Simulation summary

Within LDA (CP2K, on a learned potential's structure, f shell: True, grid ry: 600, mesh ang: 28, transmission mesh ang: 130), a Σ5(310) boundary in Mo with S segregated interstitially at both position 1 and position 2 is found to have a specific resistance of 1.766 fΩ m².